* Ti2V2Pd (I4/mmm): r²SCAN mean Bader basin volume (Ti) 11.5 Å³, mean Bader basin volume (V) 14.7 Å³, mean Bader basin volume (Pd) 21.3 Å³
* Ti₃Se₂ (I4/mmm, tetragonal): r2SCAN+rVV10 mean Bader basin volume (Ti) 13.6 Å³, mean Bader basin volume (Se) 26.1 Å³
* Ru₅MoSc₂B₂ (P4/mbm, tetragonal): r²SCAN mean Bader basin volume (Sc) 9.7 Å³, mean Bader basin volume (Mo) 13.7 Å³, mean Bader basin volume (Ru) 16.9 Å³, mean Bader basin volume (B) 7.9 Å³
* Ca₃TeO₄Br₂ (Amm2, orthorhombic): r²SCAN mean Bader basin volume (Ca) 13.2 Å³, mean Bader basin volume (Te) 18.6 Å³, mean Bader basin volume (Br) 37.7 Å³, mean Bader basin volume (O) 14.4 Å³
* C₁₄H₁₈N₄O₂ (P1̄, triclinic): r2SCAN+rVV10 mean Bader basin volume (C) 8.8 Å³, mean Bader basin volume (H) 6.8 Å³, mean Bader basin volume (O) 17.1 Å³, mean Bader basin volume (N) 11.4 Å³
* C₁₂H₂₈N₆NiS₂ (P1̄, triclinic): r2SCAN+rVV10 mean Bader basin volume (N) 12.5 Å³, mean Bader basin volume (H) 6.0 Å³, mean Bader basin volume (Ni) 9.6 Å³, mean Bader basin volume (C) 8.6 Å³, mean Bader basin volume (S) 29.4 Å³
* Ga₂LiKH₈ (R3̄, rhombohedral): r²SCAN mean Bader basin volume (K) 21.7 Å³, mean Bader basin volume (Li) 3.9 Å³, mean Bader basin volume (Ga) 16.1 Å³, mean Bader basin volume (H) 12.1 Å³
* VSnCsBr₆ (P312, trigonal): r2SCAN+U+rVV10 mean Bader basin volume (Cs) 39.5 Å³, mean Bader basin volume (Sn) 19.5 Å³, mean Bader basin volume (V) 11.6 Å³, mean Bader basin volume (Br) 38.6 Å³